Simulation summary

adsorbate-free Si(100) with tilted dimers in a p(2×2) arrangement, band of the rock of CH3 bonded to C (mixed with the rock of CH3 bonded to N; rock of CH2 bonded to C and N; the highest in wavenumber of 4 such; one mode per cell) at the reacting site after the step Hf(NEtMe)4 → Hf(NEtMe)3* + NEtMe*, 1.2 nm² surface cell / rev-vdW-DF2 (remark: the product may have lower forms) / harmonic wavenumber 1191 cm-1
bare Mo(110) surface, band of the symmetric C-H stretch of CH3 bonded to C (one mode per cell) at the reacting site after the step EtSH → SEt* + H* (EtSH dissociates at a bond to H), 1.1 nm² surface cell / rev-vdW-DF2 (remark: such values missed their lab check in r2SCAN+rVV10; the product may have lower forms) / harmonic wavenumber 2932 cm-1